{"compound": "one absorbed water molecule (undissociated or split into a hydroxyl pair) in an amorphous oxide with cation ratio In:Ga:Zn = 1:2:1", "system": "Fermi energy at the CB minimum, versus gaseous H2O", "method": "DD-PBE0", "remark": "a learned potential made the glass; not checked against measurements, and a related check on crystals missed; without dispersion", "site-to-site standard deviation of the formation energy at void-adjacent sites for the dissociated form (two OH), q = 0 [eV]": 0.35}